Calculated properties

Crystal  Symmetry  Case  Theory  Remark  Result
(1 1 1) pyrite-type platinic oxide surface  -  d_slab = 8.5 Å  rMS-RPBEl  -  electron work function 6.5 eV
Y2Ga3Al3  R-3m  (0001) surface, 9.3 Å film  MS0  doubtful  near-Fermi-level density of states (DOS, window half-width ≈ 0.2 eV) 0.606 states/eV per atom
La5Ag4Sn  P4/mmm  (101) surface, 14.6 Å film  r2SCAN+SOC  -  electron work function 3.3 eV
(0 0 1) Ac2Cu2O5 surface  C2/m, No. 12  d_slab = 9.8 Å  HISS  -  theoretical bandgap energy 0.0 eV
strontium tetrafluoroberyllate  P2_1/c, No. 14  -  HSEsol  -  theoretical widest gap in the density of states around E_F 9.745 eV; theoretical energy gap between occupied and unoccupied states 9.745 eV
CaTiF5  C2/c, No. 15  Cl atom occupying a F lattice site (Cl_F) (site 1 of 3), 1 in every 20 substituted  r2SCAN+rVV10  -  total magnetization of the cell 4 Bohr magnetons; maximum site-projected spin moment 0.750 Bohr magnetons
W5MoIr5Cu  Pm, No. 6  neutral Ir antisite on the W site (Ir_W) (site 3 of 5), 24-atom supercell, elemental reference states  HSE  doubtful: it includes the strain energy of another functional's geometry  defect formation enthalpy ΔH_f -0.2 eV
Al4Ga2AsP5  P1, No. 1  -  MS2  doubtful  average electron effective mass 0.34 mₑ
Cu3Au-type Ni3Sn  -  Na atom occupying a Ni lattice site (Na_Ni), 1 in every 24 substituted  GGA-PBEsol  -  near-Fermi-level density of states (DOS, window half-width ≈ 0.4 eV) 0.705 states/eV per atom
GdSn2  Cmcm  (010) surface, 8.1 Å film  GGA-PBEsol  -  surface energy σ 1.1 J/m²
Sc5Te3  P6_3/mcm, No. 193  -  AM05  -  near-Fermi-level density of states (DOS, window half-width ≈ 0.4 eV) 0.886 states/eV per atom
(1 0 1) PtCu6 surface  I4/mmm, No. 139  d_slab = 8.0 Å  MEAM (force field)  -  surface energy σ 1.5 J/m²
In4BiSb3O8  R-3m, No. 166  -  HSEsol  doubtful: it includes the strain energy of another functional's geometry  InBiO2–InSbO2 mixing energy (R-3m endmembers as reference) -2.594 meV atom⁻¹
HfTaNb  I4mm  (100) surface, 6.7 Å film  r²SCAN  -  electron work function 3.5 eV
ScSnO2  R-3m, No. 166  -  GGA-PBEsol  -  softest optical mode frequency at q = 0 (negative if unstable) 61.51 1/cm
(11-20) SrSn2Te3 surface  P-3m1, No. 164  d_slab = 4.5 Å  r²SCAN  -  ionization potential (IP) 4.8 eV